Computed values

compound; space group; system; functional; remark; result
rhombohedral barium titanate; R3m; substitutional tin impurity at the barium site (Sn_{Ba}); r²SCAN with HSE06 band edges; -; "ZPL of the conduction-band-to-defect transition (initial charge state +2) 2.19 eV; structural relaxation energy after a defect of charge +2 captures an electron 1.38 eV; mean phonon energy ħω for electron capture at q = +2 48 meV; classical electron capture barrier ΔEb (initial charge +2) 0.12 eV; free-to-bound emission linewidth at room temperature (electron capture in charge state +2) 0.71 eV"
amorphous Ga-Zn-O with Ga:Zn = 1:1; -; "Zn atom (bonded to 4 O; 3.43 Å from the defect) at interstitial H (charge -1; as H on metal; nearest metals Ga at 1.6 Å, Ga at 2.5 Å, Zn at 2.7 Å, Ga at 2.8 Å and Zn at 3.0 Å)"; HSE06 on r²SCAN geometries; "such values missed their lab check; a learned potential made the glass; usually not the lowest form at this charge; includes a lasting rearrangement of the glass"; ⁶⁷Zn NQCC (C_Q) 22.2 MHz
hydroxylated anatase TiO2(001) at a terminal OH coverage of 4.7 nm⁻²; -; "N atom (in C8H20N2Ti; bonded to 2 C and Ti; one of 2 alike) of the adsorbed product of the step O-H* + O-Ti(NEt2)3* → (O)2Ti(NEt2)2* + HNEt2 (earlier: Ti(NEt2)4 binds at O-H and loses NEt2 as HNEt2), surface coverage 0.78 nm⁻²"; PBEsol ΔSCF on r²SCAN+rVV10 geometries; "not checked against measurements; the real surface's full reconstruction is left out; the product may have lower forms"; core-level N 1s binding-energy shift (relative to N bonded to 2 C and Ti in gaseous Ti(NEt2)4) 0.52 eV
decomposition of surface-bound MoO2F2 to surface-bound MoOF2 and O on Mo(110) with 10.7 coadsorbed F atoms per nm²; -; surface cell area 1.12 nm²; optB88-vdW//rev-vdW-DF2; "the same calculation in rev-vdW-DF2 missed its lab check on clean surfaces' barriers; the layer rearranges into a higher form than its reference, and a lower one may exist; the layer has a lower arrangement that the search missed; only an estimate, as no saddle converged"; activation barrier relative to the adsorbed reactant 0.23 eV
gas-phase ligand-exchange reaction HfH3Cl + AlH3 → HfH4 + AlH2Cl; -; -; collision-limit rate theory on ωB97M-V//ωB97X-D3(BJ); "not checked against measurements; no saddle was found, and the real rate may be far lower; the pair may be trapped as a complex"; "log10 of an upper limit on the rate constant (cm³ molecule⁻¹ s⁻¹) at 100 °C in the high-pressure limit -17.9; log10 of an upper limit on the rate constant (cm³ molecule⁻¹ s⁻¹) at 200 °C in the high-pressure limit -16.1; log10 of an upper limit on the rate constant (cm³ molecule⁻¹ s⁻¹) at 300 °C in the high-pressure limit -14.9; log10 of an upper limit on the rate constant (cm³ molecule⁻¹ s⁻¹) at 400 °C in the high-pressure limit -14.1"
a Ge dangling bond (backed by two Si and one Ge) near the interface of SiO2 on relaxed Si0.25Ge0.75(001); -; 1.4 Å into the Si0.25Ge0.75 from interface 1, total charge 0, reaction: Ge-H → bare Ge + H in a nearby bond; RPBE; "one path at one site in one model; the same calculation in HSE06 missed its lab check"; reaction energy ΔEr (EFS − EIS) 1.45 eV
CH3CH adsorbate on a Si/Ti-terminated (131) slab of C54-type TiSi2 (bulk axes a < b < c); -; -; rev-vdW-DF2; -; "net atoms-in-molecules (AIM) charge of the adsorbate -1.15 e; adsorption-induced work function shift Δφ for a surface area of 1.11 nm² per adsorbate -0.38 eV; highest harmonic wavenumber of the adsorbate 2997 cm⁻¹"
Co2Si; Pnma; randomly placed Co vacancies, 3.1 per 100 lattice sites, or 5% of the Co sites, begun with parallel moments, atoms at rest, averaged over directions; r²SCAN + Kubo-Greenwood on PBEsol geometries; "the extrapolation to zero broadening is over 20% unsure; may be somewhat high, as the method gives the perfect crystal a resistivity too; unreliable and perhaps mostly an artifact, as the method gives even the perfect crystal a sizable resistivity; the host has few or slow carriers, so it may be off severalfold; functionals differ widely on it; any ferromagnetism of this host is weak, and may not be real; this functional tends to overestimate metals' moments"; "spin-up residual resistivity (spin parallel to the initial moments) 100 μΩ cm; ρ0↓ (↓ = spin antiparallel to the starting moments) 270 μΩ cm"
pristine (010) facet of β-phase Ga2O3; -; "surface Ga atom (bonded to 5 O; 1.7 Å below the adsorbate-free surface's top heavy atom) beside reacted AlMe3 (split into C2H6Al (on Ga and O) and CH3 (on Ga)), surface coverage 0.73 nm⁻²"; HSE06 ΔSCF on r²SCAN+rVV10 geometries; "its lab check passed, but had no case like this; the surface is metastable, as it has a lower form; its calibration, in a metal, may not carry over; other products may be lower"; Ga 2p3/2 core-level binding energy (CLBE, from the surface's pre-adsorption vacuum level, aligned to one measured peak) 1123.69 eV
aqueous oxidation of the Si-Sb bond of Si(OH)3-SbH2 (a cluster model of antimony-doped silicon) by peracetic acid; -; 3 additional explicit water molecules, 1 M etchant, single-step oxidation; ωB97M-V/C-PCM//B3LYP-D4; this method missed its lab check; "maximum Gibbs energy rise from the reactants or any minimum to a later transition state at 25 °C 78.9 kJ mol⁻¹; log10 of the per-bond transition state theory rate in s⁻¹ at 25 °C in 1 M etchant -1.0"
adsorbate-free W(110) surface; -; ordered monolayer of the carboxylic acid C12H22O2 (R-COOH → RCOO* + ½ H2, R = undec-10-enyl), coverage 4.72 molecules nm⁻², 1 per surface cell; rev-vdW-DF2; "this kind of calculation missed its lab check; such changes were mostly too negative; a carboxylate has bent over, and binds through its carbon too"; WF shift vs. uncoated substrate -0.81 eV
Si0.5Ge0.5(100)-(2×1), with one Cl on each dimer atom; -; "etch step (*Si)2SiCl2 + HCl(g) → (*Si)SiCl3 + *SiH (HCl breaking the Si-Si back bond; once the site has reacted with 1 Cl2), at the Si that starts bonded to Cl at 2.04, Cl at 2.06, Si at 2.33 and Si at 2.33 Å, whose 2.33 Å bond breaks, 1.22 nm² cell"; RPBE//r²SCAN+rVV10; "r2SCAN+rVV10 missed its lab check on barriers; includes the strain of a crowded layer; one random arrangement of the alloy"; "E(TS) − E(adsorbed reactants) 2.35 eV; E(TS) − E(separated reactants) 2.43 eV; reverse barrier 2.21 eV; overall activation barrier ΔE‡ (largest uphill difference between any state and a subsequent one) 2.43 eV"
a-In–Ga–Zn–O with cation ratio In:Ga:Zn = 2:3:1; -; O atom (neighbours Ga at 1.85 Å (which has 4 O), Zn at 1.98 Å (5 O), In at 2.07 Å (4 O)), quenched structure 2, no defects, broadening of 1 eV, energy axis shifted so the ZnO peak matches experiment; r²SCAN with half a core hole; "not checked against measurements; a learned potential made the glass"; "oxygen K-edge photoabsorption cross section at peak 1 of 3 1.34 Mb; σ_peak (O K-edge, 2nd of 3 peaks) 1.15 Mb; O K-edge XANES peak cross-section (peak 3 of 3) 0.55 Mb"
rock salt GaN with Mg on 25% of the cation sites and Sn on 25% of the cation sites; -; stress-free, one quasi-random Ga24Mg12Sn12N48 cell; r²SCAN+rVV10; -; "Bader charge of Ga (average) 1.71 e; Bader charge of Sn (average) 2.20 e; Bader charge of Mg (average) 1.72 e; Bader charge of N (average) -1.83 e"
SiO2/4H-SiC(1-100); -; "Si atom (bonded to 4 O at 1.59 to 1.77 Å; 3.9 Å from the defect's centre; 3.0 Å into the amorphous SiO2 from the interface) at an O vacancy (charge +2; 4.6 Å into the amorphous SiO2 from the interface) in a stack"; PBEsol ΔSCF on HSE06 geometries; "atoms' shifts narrowly missed their lab check; one small model of the interface; atoms move off their sites; the frozen core made Si's shifts 12% too large in test molecules"; final-state component of the Si 2p CLS vs. the same atom in the defect-free cell -0.20 eV
wurtzite aluminum nitride; -; pair made of a substitutional titanium impurity at the aluminum site and a substitutional scandium impurity at the aluminum site (Ti_{Al}–Sc_{Al}), charge -1, spin 1, about Cs symmetry, nucleus: Al with 4 N at 1.84 to 1.90 Å, 3.16 Å from the atom with the most spin, mean of 2 alike; HSE06; the isotropic part lacks core polarization; "²⁷Al Fermi contact coupling A_iso 5.00 MHz; ²⁷Al anisotropic hyperfine constant b (A∥ = a + 2b) 0.57 MHz"
gas-phase dissociative ionization e⁻ + Hf(NMe2)(OH)2 → Hf(OH)2 + NMe2⁺ (rearranged) + 2 e⁻; -; -; PBE0-D3(BJ)//ωB97X-D3(BJ); not checked against measurements; 0 K thermochemical limit for the reaction 9.73 eV
Li and Ta co-doped wurtzite GaN (4.17% and 4.17% of cation sites, respectively); -; unstressed, one Ga44Li2Ta2N48 SQS, +P to −P along the lowest unconstrained path located, 48 f.u. switched; HSE06 on r²SCAN+rVV10 geometries; -; calculated band gap Eg (at the transition state) 2.87 eV
elementary step TaBr5(ads) + Si(ads) → TaBr4(ads) + SiBr(ads) on Si-terminated TaSi2(10-12) at a precoverage of 11.8 Si nm⁻²; -; surface cell area 1.53 nm²; RPBE//rev-vdW-DF2; the clean surface was searched harder than the layer; difference in gas-referenced transition-state energy between the covered and clean surfaces (covered − clean) -0.51 eV
unsupported 6-cation-layer ZrO2 (001) slab cleaved from the monoclinic P21/c phase; -; 2×1 cell, bare, 1 Ba on Zr sites and 1 O vacancy per 54 Å² cell, dopants in the outermost cation layer; r²SCAN on r²SCAN+rVV10 geometries; "the same calculation in r2SCAN+rVV10 missed its lab check; the doped film is only metastable with the dopants in the middle"; E_seg(Ba) from mid-film, negative when favorable -2.908 eV per Ba
hydroxylated hexagonal La2O3(0001) at a coverage of 10.0 OH per nm²; -; "band of the bend of OH bonded to three La (mixed with the bend of OH bonded to Hf and La; the 2nd highest in wavenumber of 4 such; one mode per cell) at the reacting site after the step O-H* + O-HfCl3* → (O)2HfCl2* + HCl (earlier: HfCl4 binds at O-H and loses Cl as HCl), cell area 1.2 nm²"; r²SCAN+rVV10; "one of several forms of this termination; the product may have lower forms"; band composition (share of the assigned motion) 60 %
dimolybdenum nitride; I4_1/amd; free-standing (001) nanofilm (thickness 1.19 nm), 18 atomic planes thick, at 300 K, I ∥ the poorer-conducting in-plane <100> axis; PBEsol + non-self-consistent spin-orbit coupling on rescaled r²SCAN geometries; not checked against measurements; "width-normalised ballistic conductance for a chemical potential shift of -0.2 eV 8.48 G₀/nm; width-normalised ballistic conductance for a chemical potential shift of -0.1 eV 8.02 G₀/nm; width-normalised ballistic conductance for a chemical potential shift of +0.1 eV 5.64 G₀/nm; width-normalised ballistic conductance for a chemical potential shift of +0.2 eV 6.62 G₀/nm"
amorphous Ga-Zn-O with Ga:Zn = 2:1; -; "O atom (bonded to 1 Ga and 2 Zn; to 2 Ga and 2 Zn without the defect; 2.16 Å from the defect) at an O vacancy holding one H (charge +1; as H on metal; the missing O was bonded to 2 Ga and 2 Zn; nearest metals Ga at 2.2 Å, Zn at 2.4 Å, Ga at 2.4 Å, Zn at 2.6 Å and Ga at 3.5 Å)"; r²SCAN; "such values missed their lab check; a learned potential made the glass"; "nuclear quadrupole coupling constant C_Q of ¹⁷O -4.32 MHz; electric field gradient asymmetry parameter 0.85"
Ga-on-Si substitution near the SiO2/polar GaN interfaces; -; a-SiO2/GaN(000-1) N-face, interface 2, 1.3 Å into the a-SiO2, site bonded to 1 N and 3 O; TASK; "one site in one model; involves a charge at which the stack's own anions bond to each other; the same calculation in HSE06 missed its lab check"; ε(+1/-1) − E_VBM, GaN 0.45 eV
N on O's site near the interface of amorphous SiO2 on amorphous InGaZnO4 (model 2); -; 3.5 Å deep in a-InGaZnO4, measured from interface 2; TASK; "one site in one model; one charge is only metastable; the glass itself may hold the carrier; includes a wider rearrangement of the stack; the same calculation in HSE06 missed its lab check"; (+1/0) charge transition level above the a-InGaZnO4 VBM -0.61 eV
third transition state in the aqueous cleavage of the Si-N bond of Si(OSiH3)(NH2)2-NHSiH3 (a cluster model of silicon oxynitride) by HF with H3PO4; -; "3 further explicit waters, etchant at 1 mol/L, its parts already together, associative path; at this point: Si-O forms"; B3LYP-D4/C-PCM; -; "Si–N distance to the leaving group 1.760 angstrom; magnitude of the imaginary vibrational frequency 78 cm⁻¹; incipient Si–O bond length 2.816 angstrom; angle of the bond being formed to the leaving-group bond 85 deg"
gold; Fm-3m; aluminum impurity atoms dissolved; RPBE on r²SCAN geometries; the same calculation in r2SCAN missed its lab check on differences between solutes; equilibrium activation enthalpy of vacancy-assisted diffusion, with its most stable site as the zero of energy 0.58 eV
amorphous In-Zn oxide (In:Zn = 1:3); -; O atom (neighbours Zn at 1.95 Å (which has 4 O), In at 2.09 Å (5 O), In at 2.16 Å (6 O), In at 2.32 Å (6 O)), defect-free, quenched sample 7, 1 eV broadening, energy scale calibrated to ZnO's measured peak; LAK with a full core hole on r²SCAN geometries; "such values missed their lab check; a learned potential made the glass"; "O K-edge onset energy (σ = 0.25 Mb) 531.54 eV; O K-edge absorption centroid position in the 528–548 eV window 538.52 eV; O K-edge XANES peak energy (peak 1 of 3) 534.1 eV; photon energy of O K-edge absorption peak 2 of 3 537.0 eV; O K-edge XAS peak energy E_peak (3rd of 3) 540.0 eV"
amorphous In-Ga-Zn oxide (In:Ga:Zn = 10:1:1); -; "O atom (bonded to 3 In; to 3 In and 1 Zn without the defect; 2.98 Å from the defect) at an O vacancy (charge +2; the missing O was bonded to 2 In and 1 Zn; nearest metals Zn at 1.9 Å, In at 2.2 Å, In at 2.3 Å, In at 3.2 Å and In at 3.5 Å)"; LAK on r²SCAN geometries; "such values missed their lab check; a learned potential made the glass"; nuclear quadrupole coupling constant C_Q of ¹⁷O 3.80 MHz
GaF3(01-12) at its fivefold site; -; ligand transfer F* + SiHCl(CH3)2 → H* + SiFCl(CH3)2, which hands H to a top Ga atom (originally bonded to 5 F), 2.01 nm² cell; ωB97M-V//r²SCAN+rVV10; "r2SCAN+rVV10 missed its lab check on barriers; a lower path may exist; a more strongly bound state lies off this path"; maximum energy climb along the path through desorption, from any state to a later one 0.97 eV
2H-MoTe2 (P63/mmc) with N on 1.56% of the Te sites (4.1×10²⁰ cm⁻³); -; bulk layered crystal, periodic array of neutral dopants, at the undoped r2SCAN+rVV10 lattice, no spin-orbit coupling; TASK on r²SCAN+rVV10 geometries; "not checked against measurements; its carriers are neither clearly free nor bound"; "doping-induced conduction band edge shift (aligned at the host cores) 0.046 eV; unfolded spectral weight of the conduction band minimum 88 %; percentage contribution of nitrogen to the conduction band minimum (CBM) 0.1 %; minority-minus-majority spin splitting of the conduction band minimum (CBM) 0.024 eV"
rhodium at the coincidence-lattice interface of copper (111) with the nitrogen-terminated (111) face of TiN; -; area per solute 0.66 nm², supercell with 4:3 surface cells, rotation angle 30°, in-plane strains in TiN of -2.4% and -2.4%; r²SCAN; "not checked against measurements; an idealized interface, with no sites tried inside the TiN"; solute segregation energy to the free Cu fracture surface relative to a substitutional site in bulk Cu (negative if bound) 0.11 eV